Computed values

| Formula | Space group | Functional | Electron mass (along a) [m_e] | Electron mass (along b) [m_e] | Electron mass (along c) [m_e] |
|---|---|---|---|---|---|
| thallium lead iodide | Cmcm | r2SCAN+rVV10 | 0.19 | 0.43 | 1.4 |